First-principles data

dielectric-dependent PBE0 gives GaN with an a-Si0.8Ta0.2O2.1 overlayer (remark: a learned potential made the glass) a calculated E_g,ins of 8.244 eV. dielectric-dependent PBE0 predicts that GaN with an a-Y0.7Ba0.3O1.35 overlayer (remark: a learned potential made the glass) has a calculated E_g,ins of 5.155 eV. dielectric-dependent PBE0 gives Si with an a-SiO2 overlayer (remark: a learned potential made the glass; this method failed its lab check) a calculated E_g,ins of 9.830 eV. dielectric-dependent PBE0 predicts that amorphous B0.6Ti0.4O1.46N0.16 on InP (remark: a learned potential made the glass; this method failed its lab check) has a calculated E_g,ins of 5.500 eV. dielectric-dependent PBE0 predicts that Ge with an a-La0.7Al0.3O0.91N0.39 overlayer (remark: a learned potential made the glass; this method failed its lab check) has a calculated E_g,ins of 3.616 eV. dielectric-dependent PBE0 gives amorphous Ga2Si2O7 on monolayer WSe2 (remark: a learned potential made the glass; this method failed its lab check) a calculated E_g,ins of 6.837 eV. dielectric-dependent PBE0 gives InAs with an a-Y2O3 overlayer (remark: a learned potential made the glass; this method failed its lab check) a calculated E_g,ins of 5.463 eV. dielectric-dependent PBE0 predicts that Si with an a-Er0.6Si0.4O1.7 overlayer (remark: a learned potential made the glass; this method failed its lab check; 4f levels left out) has a calculated E_g,ins of 6.850 eV. dielectric-dependent PBE0 predicts that In2AsP with an a-Ga2O3 overlayer (remark: a learned potential made the glass; this method failed its lab check) has a calculated E_g,ins of 4.686 eV. dielectric-dependent PBE0 gives InAs with an a-P2O5 overlayer (remark: a learned potential made the glass; this method failed its lab check) a calculated E_g,ins of 8.908 eV. dielectric-dependent PBE0 gives amorphous Y0.8Ta0.2O1.7 on SiGe3 (remark: a learned potential made the glass; this method failed its lab check) a calculated E_g,ins of 5.838 eV. dielectric-dependent PBE0 predicts that amorphous Ti0.8Si0.2O2 on SiGe (remark: a learned potential made the glass; this method failed its lab check) has a calculated E_g,ins of 5.257 eV. dielectric-dependent PBE0 predicts that GaN with an a-Ti0.8Ca0.2O1.8 overlayer (remark: a learned potential made the glass) has a calculated E_g,ins of 4.923 eV. dielectric-dependent PBE0 predicts that amorphous Hf0.8Ge0.2O2 on Si3Ge (remark: a learned potential made the glass; this method failed its lab check) has a calculated E_g,ins of 6.069 eV. dielectric-dependent PBE0 gives amorphous Si0.9Al0.1O1.95 on GaSb (remark: a learned potential made the glass; this method failed its lab check) a calculated E_g,ins of 9.319 eV. dielectric-dependent PBE0 predicts that amorphous Lu0.7Mg0.3O1.35 on 4H-SiC (remark: a learned potential made the glass) has a calculated E_g,ins of 5.658 eV.